Simulation summary

CoNiB in Ima2, biaxially strained by +1.6% in the (001) plane / GGA-PBEsol / largest Co–ligand distance in the first coordination shell 2.720 Å / lattice strain Δd/d0 of the (001) planes -1.435 %
Co2PtNiSi4 in Pm, -3% biaxial strain in the (001) plane / GGA-PBEsol / largest Co–ligand distance in the first coordination shell 2.854 Å / lattice strain Δd/d0 of the (001) planes 2.847 %